Computed values

Calculations on tetragonal Fe2As with DFT-r2SCAN yield a net magnetization of 1.13 μ_B/atom.
Calculations on KCaLaH6 [P-6] with DFT-r2SCAN yield a net magnetization of 0.00 μ_B/atom.
Calculations on WVLiCl6 [P312, trigonal] with r2SCAN+U yield a net magnetization of 0.00 μ_B/atom.
With DFT-r2SCAN, we obtain for RuRbO3 [R-3, rhombohedral] a net magnetization of 0.00 μ_B/atom.
With DFT-r2SCAN, we obtain for CuNaTeF [P4/nmm, tetragonal] a net magnetization of 0.00 μ_B/atom.
With DFT-r2SCAN, we obtain for Al2LuLaO6 [Imm2, orthorhombic] a net magnetization of 0.00 μ_B/atom.
Calculations on SnV5B2 [I4/mcm, tetragonal] with DFT-PBE yield a net magnetization of 0.00 μ_B/atom.
Calculations on TiCaO3 [R-3c, rhombohedral] with DFT-r2SCAN yield a net magnetization of 0.00 μ_B/atom.
Calculations on Pb2NaIO6 [Fm-3m, cubic] with DFT-r2SCAN yield a net magnetization of 0.00 μ_B/atom.
Calculations on MnV2Ti [F-43m, cubic] with DFT-PBE yield a net magnetization of 0.00 μ_B/atom.
With DFT-r2SCAN, we obtain for TlHg2Sr3 [P4/mmm, tetragonal] a net magnetization of 0.00 μ_B/atom.
Calculations on CdP4 [P21/c, monoclinic] with DFT-r2SCAN yield a net magnetization of 0.00 μ_B/atom.
With r2SCAN+rVV10, we obtain for Tl4Na2SCl4 [P4/mnc, tetragonal] a net magnetization of 0.00 μ_B/atom.
Calculations on V2PdBr4Cl2 [C2/m, monoclinic] with r2SCAN+U+rVV10 yield a net magnetization of 0.00 μ_B/atom.
Calculations on LiBaMn3N3 [P4/nmm] with r2SCAN+rVV10 yield a net magnetization of 0.00 μ_B/atom.
Calculations on WBiBaCsO6 [F-43m, cubic] with DFT-r2SCAN yield a net magnetization of 0.00 μ_B/atom.
Calculations on CoNaCs2I6 [Fm-3m, cubic] with DFT-r2SCAN yield a net magnetization of 0.00 μ_B/atom.
Calculations on rhombohedral CsGeCl3 [R3m, rhombohedral] with r2SCAN+rVV10 yield a net magnetization of 0.00 μ_B/atom.
Calculations on GeMo2Si3N8 [P3m1, trigonal] with DFT-r2SCAN yield a net magnetization of 0.00 μ_B/atom.
Calculations on YRbTe5 [P4bm, tetragonal] with r2SCAN+rVV10 yield a net magnetization of 0.00 μ_B/atom.
Calculations on PbAgSF [Cmme, orthorhombic] with r2SCAN+rVV10 yield a net magnetization of 0.00 μ_B/atom.
With DFT-PBE, we obtain for TlSbBr4 [P2/c, monoclinic] a net magnetization of 0.00 μ_B/atom.
Calculations on Ru2LuCaB4 [Pmn21, orthorhombic] with DFT-r2SCAN yield a net magnetization of 0.00 μ_B/atom.
Calculations on Al3GaBa2Si4 [P-4m2, tetragonal] with DFT-r2SCAN yield a net magnetization of 0.00 μ_B/atom.